Calculated properties

Compound	Space group	System	Theory	Remark	Result
EI fragmentation of gaseous Co(NO) to Co⁺ (Co(NO) + e⁻ → Co⁺ + NO + 2e⁻)	-	-	CCSD(T)//ωB97X-D3(BJ)	not checked against measurements; a ground state's spin is unsure; lacks the spin-orbit correction	thermochemical threshold energy at 0 K 8.73 eV
a free-standing (112) film of 8 cation layers cut from tetragonal (P42/nmc) HfO2	-	indexed on a 3.6 × 3.6 × 5.2 Å cell, with 3 H2O taken up on each face per 36 Å² cell	LDA on r2SCAN+rVV10 geometries	not checked against measurements	energy of the crystal that it was cut from relative to the bulk monoclinic (P21/c) phase 114.6 meV per cation
gaseous MnO	-	name: manganese monoxide	ωB97X-D3(BJ)	-	Hirshfeld charge on the Mn atom 0.46 e; Hirshfeld charge on the O atom -0.46 e; Hirshfeld spin population on the Mn atom 4.79; Hirshfeld spin population on the O atom 0.20
Zn and Zr co-doped wurtzite AlN (16.7% and 16.7% of cation sites, respectively)	-	(0001) film, +1% epitaxial strain, one Al$_{32}$Zn$_{8}$Zr$_{8}$N$_{48}$ SQS supercell	r2SCAN+rVV10	-	mean Born effective charge of Al (perpendicular to c) 2.65 e; mean Born effective charge of Al (along c) 2.79 e; mean Born effective charge of Zn (perpendicular to c) 1.86 e; mean Born effective charge of Zn (along c) 1.98 e; mean Born effective charge of Zr (perpendicular to c) 3.91 e; mean Born effective charge of Zr (along c) 4.37 e
interstitial hydrogen close to the interface between Al$_{2}$O$_{3}$ and Al$_{0.25}$Ga$_{0.75}$N(0001)	-	4.6 Å into the Al0.25Ga0.75N from interface 1, the Ga face, (0001), of Al0.25Ga0.75N against Al2O3, bonded to 1 N at charge +1, bonded to 1 Al + 2 Ga at charge -1	TASK	one site in one model; its depth differs with its charge; the same calculation in HSE06 missed its lab check	transition level above valence band of Al0.25Ga0.75N (+1/-1) 2.48 eV
gaseous Mo(MeCp)	-	name: (methylcyclopentadienyl)molybdenum	ωB97M-V//ωB97X-D3(BJ)	-	electronic energy of the doublet relative to the sextet 0.16 eV; electronic energy of the quartet relative to the sextet 0.25 eV
β-Si$_{3}$N$_{4}$(0001) with 6.0 NH$_{2}$/nm² and 6.0 NH/nm²	-	cell's unreacted N-H bonds (22, held in place) around the step N-H* + SiMe3Cl → N-SiMe2Cl* + CH4, simulation cell of 1.5 nm²	PBEsol Born charges	not checked against measurements; rough, from few k-points	summed infrared intensity of their stretches (before the step, field normal to the surface) 230 km/mol
amorphous SiO$_{2}$ bearing 4.1 OH groups per square nanometer	-	C atom (in C4H12NSi; bonded to N and 3 C) of the adsorbed product of the step O-H* + SiH2(NHtBu)2 → O-SiH2(NHtBu)* + tBuNH2, adsorbed at an areal density of 0.69/nm²	HSE06 ΔSCF on r2SCAN+rVV10 geometries	not checked against measurements; one small patch, and a learned potential made the glass; the surface is metastable, as it has a lower form; the product may have lower forms	core-level C 1s binding-energy shift (relative to C bonded to N and 3 C in gaseous SiH2(NHtBu)2) 0.21 eV
SiClI* → SiCl* + I* on Ru/Si-terminated RuSi(110) with the CsCl structure	-	-	r2SCAN+rVV10//rev-vdW-DF2	the same calculation in rev-vdW-DF2 missed its lab check	activation barrier from the adsorbed reactant 0.03 eV
Pd in place of one Ir atom in the top plane of the Ir(111) surface	-	-	r2SCAN+rVV10 on rescaled rev-vdW-DF2 geometries	the same calculation in rev-vdW-DF2 missed its lab check on pure metals	substitution energy (Pd taken from solid Pd, Ir returned to solid Ir) -0.15 eV; segregation energy (from the like site 4.4 Å deep, negative if this site is favored) -0.58 eV
cubic perovskite TiSrO$_{3}$	-	point defect Zn$_{\mathrm{Sr}}$	DD-RSH-CAM	the carriers may be the host's own; a charge may not be stable	highest stable charge 2 e
SiC	F-43m	S on Si's site at the coherent twin boundary on (111), a rotation twin, charge 0	PBEsol on r2SCAN geometries	not checked against measurements; a lower structure may be missing	segregation energy (on the site nearest the fault plane, negative if bound) 0.154 eV; segregation energy (on the lowest site near the fault, negative if bound) 0.027 eV
baddeleyite (ZrO$_{2}$)	-	point defect Pt$_{\mathrm{Zr}}$, Δμ$_{i}$ = 0 for all elements, relative to the elemental phases	HSE06	a hybrid suits this metal reservoir poorly; not checked against measurements	formation energy with Fermi level at valence band top (charge -4) 25.41 eV
MoP	P$\bar{6}$m2, no. 187	ruthenium impurity atoms dissolved, rich limits from the elemental reference phases or the onset of spontaneous vacancy formation, neglecting secondary compound phases	RPBE on r2SCAN geometries	the same calculation in r2SCAN missed its lab check; this route is in doubt	equilibrium activation energy of diffusion by Mo vacancies, from its most stable site (Mo-rich) 5.65 eV; equilibrium activation energy of diffusion by P vacancies, from its most stable site (Mo-rich) 4.65 eV; equilibrium activation energy of diffusion by Mo vacancies, from its most stable site (P-rich) 4.40 eV; equilibrium activation energy of diffusion by P vacancies, from its most stable site (P-rich) 8.42 eV
hexagonal CdS	-	point defect Sb$_{\mathrm{Cd}}$	r2SCAN+rVV10 with HSE06 band edges + a hydrogenic model with r2SCAN's band mass	-	transition level above valence band (+1/0) 2.20 eV; transition level below conduction band (+1/0) 0.03 eV
gas-phase dissociation GeMe3Br → GeMe2Br + CH3	-	-	ωB97M-V//ωB97X-D3(BJ)	not checked against measurements	bond dissociation energy at 0 K 3.38 eV
anatase-type TiO$_{2}$ doped with 2 Ti-site Y and 2 O-site F per 8 formula units	-	lowest-energy configuration found, relaxed to zero stress, space group P$\bar{1}$	r2SCAN+rVV10	not checked against measurements; the anatase cell is partly reconstructed	effective coordination number of Y 6.7; largest displacement of Y from its ideal site 0.67 Å; largest displacement of O from its ideal site 1.06 Å; largest displacement of F from its ideal site 0.87 Å
reaction cyclo[CCCHCHCH]* → CHCHCHCC* on Al-terminated RuAl(100) precovered with 5.6 Cl per nm²	-	A = 1.07 nm²	rev-vdW-DF2	this method missed its lab check on clean surfaces' barriers; the search may have missed a lower arrangement of the layer	energy of the transition state less that on the clean surface, both relative to the gas 0.38 eV
A15 AlMo$_{3}$	Pm$\bar{3}$n, no. 223	(110)-oriented single crystal, current direction [001], completely diffuse boundary scattering at the surfaces	r2SCAN + a Boltzmann size-effect model	not checked against measurements; its bulk resistivity comes from a calculation that missed its lab check	square-wire resistivity at 295 K (5 nm wide) 60.1 μΩ cm; square-wire resistivity at 295 K (10 nm wide) 39.5 μΩ cm; square-wire resistivity at 295 K (20 nm wide) 29.6 μΩ cm
InAl7N8	Cm	K on Al's site, an ordered alloy, on the 2a site with 4 N neighbours at a mean 1.91 Å	r2SCAN with HSE06 band edges + a polaron self-interaction correction	a lower state may be missing; such peaks were too low in GaN	emission peak if radiative (electron capture at charge -1) 1.52 eV
gas-phase reaction InH3 → InH2 + H	-	-	ωB97M(2)//PBE0-D3(BJ)	not checked against measurements	bond dissociation enthalpy at 298 K 301.5 kJ/mol
(110)-oriented silicon with hydrogen surface termination outside the reaction site	-	band of the bend of SiH bonded to Ge and two Si (2 modes per cell) at the reacting site before the step Cl* + H* → HCl(g) (at two bonded surface atoms (Si-Cl and Ge-H)), simulation cell of 1.3 nm²	PBEsol	-	harmonic wavenumber (intensity-weighted mean) 591 cm-1
HF$_{2}$⁻-mediated Si–N bond breaking in the SiH(OH)$_{2}$-NHSiH$_{3}$ cluster model of silicon nitride in water	-	plus 3 explicit H2O, etchant conc. 1 M, proceeding associatively	ωB97M-V/SMD//B3LYP-D4	this method missed its lab check; in ωB97M-V/SMD it lies below a neighboring minimum, so is no barrier from that side	Gibbs energy of the third transition state relative to the separated reactants (Si-N breaks, 25 °C) -17.4 kJ/mol
wurtzite-phase GaN(0001) layer between two tungsten (110) contacts held at the same potential	-	8 cation planes thick, bcc W strained to fit the film, single domain	RPBE on r2SCAN+rVV10 geometries	the same calculation in HSE06 missed its lab check; an interface reacted; a band edge is near the Fermi level in r2SCAN+rVV10, so carriers may spill into the film; in GaN, electron barriers came out too high and hole barriers too low	electron barrier (interface that the polarization points away from) 0.12 eV; electron barrier (interface that the polarization points toward) 1.13 eV; hole barrier (interface that the polarization points away from) 1.88 eV; hole barrier (interface that the polarization points toward) 0.87 eV